Q: What does r2SCAN give for a (111)-oriented surface of Co6Sc12Te in Im-3?
A: The work function is 3.57 eV.

Q: What does PBEsol give for a (11-22)-oriented surface of Co3Mo2Si Laves phase (no spin)?
A: The work function is 4.65 eV.

Task: estimate the r2SCAN result for the (210) surface of Ni2ZnSb in Fm-3m (no spin).
Answer: work function 4.54 eV

Q: What does r2SCAN give for the (11-20) surface of Zr5CuPb3 in P63/mcm?
A: The work function is 4.12 eV.

Task: estimate the r²SCAN+rVV10 result for a (10-14)-oriented surface of TaYC2 in R-3m.
Answer: work function 3.77 eV

Task: estimate the r2SCAN result for a (20-25)-oriented surface of ZnRh3Sm2 in R-3m.
Answer: work function 3.49 eV

Task: estimate the PBEsol result for a (110)-oriented surface of Ga3RuBa in Pm-3m.
Answer: work function 3.83 eV

Q: What does r²SCAN+rVV10 give for a (021)-oriented surface of vanadium arsenide in P6_3/mmc?
A: The work function is 4.88 eV.

Q: What does r2SCAN give for a (011)-oriented surface of V5Si4 in Pnma?
A: The work function is 4.71 eV.

Task: estimate the r2SCAN result for the (123) surface of Fe5Pt6Ga in Immm.
Answer: work function 4.88 eV

Task: estimate the r²SCAN+rVV10 result for a (111)-oriented surface of scandium monogermanide in Cmcm.
Answer: work function 4.21 eV

Task: estimate the r2SCAN result for the (102) surface of Ta2NbPd3 in Pmma.
Answer: work function 4.50 eV